Simulation summary

[r2SCAN] BiBa2O4 (I4/mmm, tetragonal): ΔEf = -2.23 eV/atom
[r2SCAN+rVV10] MgSr9Si10P20 (I-4, tetragonal): ΔEf = -0.78 eV/atom
[r2SCAN] BaNiSn3 (I4mm): ΔEf = -0.49 eV/atom
[r2SCAN+rVV10] Ti2CO2 MXene: ΔEf = -2.29 eV/atom
[r2SCAN+rVV10] AgKTe (P63/mmc, hexagonal): ΔEf = -0.74 eV/atom
[r2SCAN] PaO2Br (Cmcm, orthorhombic): ΔEf = -3.26 eV/atom
[r2SCAN] BaB2C4 (C2, monoclinic): ΔEf = -0.30 eV/atom
[r2SCAN] USr2N3Br (P-6m2, hexagonal): ΔEf = -1.67 eV/atom
[r2SCAN] KAl(CN2)2 (I41/acd): ΔEf = -0.62 eV/atom
[r2SCAN] BiCa3O (Pm-3m, cubic): ΔEf = -1.71 eV/atom
[HSE06+D3] CaNaSb (Pnma, orthorhombic): ΔEf = -0.96 eV/atom
[r2SCAN] Ag3P16I3 (Pmn21, orthorhombic): ΔEf = -0.07 eV/atom